Simulation summary

C<sub>2</sub>Ge<sub>2</sub>Si<sub>3</sub>Sn (Amm2), external pressure of 6 GPa; DFT-LDA; DOS within ~0.2 eV of E<sub>F</sub>: 0.206 states/eV per atom
NiSiV (F-43m); PET-OMat-S (machine-learned potential); lowest optical-branch frequency at the BZ center (negative for an imaginary mode): 281.0 cm^-1
Zn5S2Se2Te (I-4m2); optB88-vdW; computed bandgap energy: 0.96 eV
NbO<sub>6</sub>Zr<sub>2</sub> (P-3m1), +1.2% isotropic strain within the (0001) plane; WC; total energy per atom referenced to zero strain: 2.661 meV per atom; average in-plane stress (tensile positive): 3.191 GPa
C<sub>5</sub>NbTa<sub>2</sub>V<sub>2</sub> (Immm); GGA-PBE; lattice parameter a: 3.095 angstrom; lattice parameter b: 4.383 angstrom; unit-cell parameter c: 15.44 angstrom; ρ<sub>calc</sub>: 9.780 g/cc; mean nearest-neighbour distance: 2.169 angstrom; shortest V–X distance (X in the first shell): 2.151 angstrom
Cd<sub>4</sub>SeTe<sub>3</sub> (Cm), +2.4% equibiaxial strain in (100), other strain components zero; GGA-PBEsol; computed smallest valence-to-conduction band gap at the same k-point: 0.296 eV
AlBNP (P3m1), -2% isotropic strain within the (0001) plane; r²SCAN; average volume per atom: 11.1 A^3/atom
GeNiSiTa (Pmn2<sub>1</sub>), cell parameters taken from HfNiGeSi; GGA-PBEsol; DOS within ~0.2 eV of E<sub>F</sub>: 0.632 states/eV per atom
ReS4W (P-6m2), under an applied pressure of 6 GPa; r2SCAN+rVV10; lattice parameter a: 3.130 angstrom; unit-cell parameter c: 11.64 angstrom; ρ<sub>calc</sub>: 8.380 g/cc; mean nearest-neighbour distance: 2.386 angstrom
CoNiCu2 (P3m1), -1% biaxial strain in the (0001) plane; GGA-PBE; DOS within ~0.2 eV of E<sub>F</sub>: 0.936 states/eV per atom; Fermi-surface average of v<sub>F</sub>: 3.120 10⁵ m/s; spin polarization around the Fermi energy: -64.47 %; highest spin moment of any atom: 1.648 μ_B; total energy per atom referenced to zero strain: 2.642 meV per atom; average in-plane stress (tensile positive): -3.747 GPa
Ag<sub>3</sub>Au<sub>3</sub>Sn<sub>2</sub> (R-3m); r²SCAN; formation energy per atom: 0.03 eV/atom
Mg3P2 (P-3m1); GGA-PBEsol; C<sub>13</sub>: 33.31 GPa; C<sub>33</sub>: 103.9 GPa; C<sub>44</sub>: 33.07 GPa; ν<sub>VRH</sub>: 0.297; longitudinal wave velocity of the polycrystalline aggregate: 6.697 km/s; transverse sound velocity v<sub>t</sub> of the polycrystalline aggregate: 3.596 km/s
GeMg<sub>2</sub>O<sub>6</sub>Sn (R3); LAK; harmonic mean of the directional hole effective masses: 1.924 m_0
C<sub>2</sub>HfTi (R-3m); GGA-PBE; average volume per atom: 11.4 A^3/atom
IrCoGeSi (P21), -2% uniaxial strain along [001]; r²SCAN; total energy per atom referenced to zero strain: 1.232 meV per atom; uniaxial stress (+ tensile, − compressive): -1.560 GPa
CuFeH<sub>6</sub>K<sub>2</sub> (P4/mmm); GGA-PBEsol; average volume per atom: 10.5 A^3/atom